Computed values

crystal  system  functional  remark  electron affinity [eV]
ordered GaTe₀.₅Se₀.₅  free-standing 2D crystal, +4.5% uniaxial strain along the shortest lattice vector  HSE  doubtful  4.35